Computed values

c-In$_{2}$O$_{3}$, fluorine–molybdenum defect pair (F$_{i}$–Mo$_{In}$), charge 0, spin 1, on the In site with 6 O at a mean 2.19 Å, about C1 symmetry, nucleus: In with 6 O at 2.13 to 2.22 Å, 3.35 Å from the atom with the most spin by HSE06 (remark: rough, as it's sensitive to the k-mesh; the isotropic part lacks core polarization) -> principal ¹¹⁵In hyperfine value (smallest in size) 79.9 MHz, principal ¹¹⁵In hyperfine value (middle in size) 80.0 MHz, principal ¹¹⁵In hyperfine value (largest in size) 83.5 MHz
zinc-blende InP (space group #216), substitutional sodium on the indium site (Na$_{In}$), charge -1, spin 1/2, about C3v symmetry, nucleus: In with 4 P at 2.55 to 2.57 Å, 2.56 Å from the atom with the most spin, mean of 3 alike by HSE06 (remark: the isotropic part lacks core polarization) -> principal ¹¹⁵In hyperfine value (smallest in size) -98.9 MHz, principal ¹¹⁵In hyperfine value (middle in size) -102 MHz, principal ¹¹⁵In hyperfine value (largest in size) -109 MHz